| Crystal | Space group | System | Functional | Depth of the O K edge's first peak under the conduction band by the Bethe-Salpeter equation [eV] | Linear dichroism of the O K edge [Mb] |
|---|---|---|---|---|---|
| Bi6TeO12 | #148 | element: O, site: O2 | BSE on r2SCAN | -0.7 | 1.78 |
| Ta3O7F | #65 | element: O, site: O2 | BSE on r2SCAN | 0.0 | 4.08 |
| monazite-type BiPO4 | P21/c | element: O, site: O3 | BSE on r2SCAN | 0.4 | 2.74 |
| Sr3Ge2O7 | P21/c | element: O | BSE on r2SCAN | 1.8 | 3.88 |